amorphous Si61Y39 oxynitride with 14% N by r²SCAN with HSE06's shift (remark: a learned potential made the glass) → computed optical band gap (Tauc) 5.50 eV, RI at 633 nm 1.794
amorphous Hf85Al15 oxynitride with 22% N by r²SCAN with HSE06's shift (remark: a learned potential made the glass) → computed optical band gap (Tauc) 4.00 eV, RI at 633 nm 2.210
amorphous Hf33Ba31La30Al6 oxynitride with 14% N by r²SCAN with HSE06's shift (remark: a learned potential made the glass) → computed optical band gap (Tauc) 3.67 eV, RI at 633 nm 2.043
Zr0.13Te0.87O2 glass by r²SCAN with HSE06's shift (remark: a learned potential made the glass) → computed optical band gap (Tauc) 3.55 eV, RI at 633 nm 2.159
As9Ge20Sb40Te31 glass by r²SCAN with HSE06's shift (remark: a learned potential made the glass; this method failed a lab check: Tauc gap, between like materials) → computed optical band gap (Tauc) 0.274 eV
Ta0.38Al0.36Ti0.26O2.01 glass by r²SCAN with HSE06's shift (remark: a learned potential made the glass) → computed optical band gap (Tauc) 4.42 eV, RI at 633 nm 2.012
Si0.64B0.28Ba0.08O1.78 glass by r²SCAN with HSE06's shift (remark: a learned potential made the glass) → computed optical band gap (Tauc) 7.03 eV, RI at 633 nm 1.509
amorphous Ta59Al18Zr18Ba5 oxide by r²SCAN with HSE06's shift (remark: a learned potential made the glass) → computed optical band gap (Tauc) 4.80 eV, RI at 633 nm 2.043
amorphous Hf27Ta27Zr24La22 oxide by r²SCAN with HSE06's shift (remark: a learned potential made the glass) → computed optical band gap (Tauc) 5.00 eV, RI at 633 nm 2.106
In0.67W0.2Mg0.13O1.735 glass by r²SCAN with HSE06's shift (remark: a learned potential made the glass) → computed optical band gap (Tauc) 3.38 eV, RI at 633 nm 2.064
amorphous Si77Ba23 oxide by r²SCAN with HSE06's shift (remark: a learned potential made the glass) → computed optical band gap (Tauc) 6.45 eV, RI at 633 nm 1.565
Nb0.64Te0.36O2.32 glass by r²SCAN with HSE06's shift (remark: a learned potential made the glass) → computed optical band gap (Tauc) 3.73 eV, RI at 633 nm 2.166
Si0.31Zr0.24Al0.23Ti0.22O1.885 glass by r²SCAN with HSE06's shift (remark: a learned potential made the glass) → computed optical band gap (Tauc) 4.69 eV, RI at 633 nm 1.861
As39Ga13S31Sb17 glass by r²SCAN with HSE06's shift (remark: a learned potential made the glass; this method failed a lab check: Tauc gap, between like materials) → computed optical band gap (Tauc) 0.779 eV
Ge37S37Se26 glass by r²SCAN with HSE06's shift (remark: a learned potential made the glass; this method failed a lab check: Tauc gap, between like materials) → computed optical band gap (Tauc) 1.74 eV
Ge31S12Se57 glass by r²SCAN with HSE06's shift (remark: a learned potential made the glass; this method failed a lab check: Tauc gap, between like materials) → computed optical band gap (Tauc) 1.74 eV
Ge43Se20Te37 glass by r²SCAN with HSE06's shift (remark: a learned potential made the glass; this method failed a lab check: Tauc gap, between like materials) → computed optical band gap (Tauc) 0.663 eV
Sr0.42Al0.32Hf0.26OxNy glass (N/(N+O) = 0.23) by r²SCAN with HSE06's shift (remark: a learned potential made the glass) → computed optical band gap (Tauc) 3.82 eV, RI at 633 nm 1.936
amorphous La75Zr19Al6 oxynitride with 46% N by r²SCAN with HSE06's shift (remark: a learned potential made the glass) → computed optical band gap (Tauc) 2.92 eV, RI at 633 nm 2.423
Al0.39Ti0.37Hf0.24O1.805 glass by r²SCAN with HSE06's shift (remark: a learned potential made the glass) → computed optical band gap (Tauc) 4.39 eV, RI at 633 nm 2.054
Ti0.64Nb0.36O2.18 glass by r²SCAN with HSE06's shift (remark: a learned potential made the glass) → computed optical band gap (Tauc) 4.03 eV, RI at 633 nm 2.358
Hf0.69Y0.31O1.845 glass by r²SCAN with HSE06's shift (remark: a learned potential made the glass) → computed optical band gap (Tauc) 5.52 eV, RI at 633 nm 2.068
Ga19Ge27S54 glass by r²SCAN with HSE06's shift (remark: a learned potential made the glass; this method failed a lab check: Tauc gap, between like materials) → computed optical band gap (Tauc) 1.44 eV
Sn0.63Ga0.14Zn0.14Hf0.09O1.79 glass by r²SCAN with HSE06's shift (remark: a learned potential made the glass) → computed optical band gap (Tauc) 2.59 eV, RI at 633 nm 2.052